HfZrRu2Co8 (P-4m2, #115)
functional: PET-OMat-S (machine-learned potential)
formation energy referenced to the F-43m phases of ZrRuCo4 and HfRuCo4: -0.214 meV/atom